Computed values

formula	space group	case	method	ionization potential (IP) [eV]
(0001) trigonal Sb2Te3 surface	P-3m1	-	r²SCAN+rVV10	5.12
(010) monoclinic KFeS2 surface	C2/c	-	r²SCAN	4.62
MgTiN2	R-3m	(10-14) surface	r²SCAN	4.31
(100) monoclinic AgP2 surface	P21/c	-	r²SCAN	4.06
(110) orthorhombic CuAl2PN4 surface	Pmn21	-	r²SCAN	4.71
(10-10) hexagonal LiSi2N3 surface	P61	-	r²SCAN	5.25
CaB2O4	Pbcn	(001) surface	r²SCAN	6.49
(010) monoclinic BaMo2(P2O7)2 surface	C2/c	-	r²SCAN+U	5.08
(111) cubic Mg2FeH6 surface	Fm-3m	non-spin-polarized	r²SCAN	4.41
(110) cubic Cs2MgGe4 surface	F-43m	-	r²SCAN	3.85
(11-20) trigonal SrMnO2 surface	P3m1	-	r²SCAN+U	3.51
FeTiTe	F-43m	(110) surface, no spin	r²SCAN	3.83
SrAgCuSiSe4	I-4	(100) surface	r²SCAN+rVV10	4.93
Fr2NaBiBr6	Fm-3m	(110) surface	r²SCAN	6.53
(201) orthorhombic MnFeF5 surface	Pnma	-	r²SCAN+U	6.72
(20-1) monoclinic Li2Pb2S3 surface	C2/m	-	r²SCAN	4.27
(110) orthorhombic B2O3 surface	Pbcn	-	r²SCAN	8.23
(100) orthorhombic PNF2 surface	Cmc21	-	r²SCAN+rVV10	7.81
(111) cubic double perovskite Ba2ZnUO6 surface	-	-	r²SCAN	4.65
SiBr	P-3m1	(0001) surface	r²SCAN	5.63
(111) cubic CaCl2 surface	Fm-3m	-	r²SCAN	7.66
MnFe2F8	Cmmm	(100) surface	r²SCAN+U	5.30
(10-14) rhombohedral MgB2N2 surface	R-3m	-	r²SCAN	2.30
(100) tetragonal Cu2IrMoRe2S8 surface	I-42m	-	r²SCAN	4.65
(11-20) rhombohedral ZnAlSbSe surface	R3m	-	r²SCAN+rVV10	5.21
(0001) rhombohedral SnSb2Te4 surface	R-3m	-	r²SCAN+rVV10	5.07
Cs3LiGe4	Pnma	(001) surface	r²SCAN	1.82
(102) tetragonal AgZn2InS4 surface	I-42m	-	r²SCAN	5.92
(001) orthorhombic K2SnTe3 surface	Cmce	-	r²SCAN	5.48
(103) tetragonal La2MoO6 surface	I-42m	-	r²SCAN	6.76
(111) monoclinic Na2CoAlO4 surface	P2/m	non-spin-polarized	r²SCAN	4.00
YAlO3	Pnma	(121) surface	r²SCAN	6.65